non-polar orthorhombic (Pbcn) HfO2 with Ca on 6.25% of the cation sites and Mo on 6.25% of the cation sites, stress-free, one quasi-random Hf28Ca2Mo2O64 cell; r²SCAN (remark: not checked against measurements); energy relative to the polar Pca21 phase 6.7 meV per formula unit
a 4-atom Ti cluster on monolayer MoS2, lowest form found, unreacted with the surface; HSE06+D3(BJ)//r2SCAN+rVV10 (remark: the same calculation in r2SCAN+rVV10 missed its lab check; rests on an intact structure that is metastable against reacting with the surface); binding energy per atom against isolated adatoms (positive if bound) 0.90 eV; binding energy per atom against free atoms (positive if bound) 3.31 eV; energy to split into adsorbed clusters of 2 and 2 atoms 1.85 eV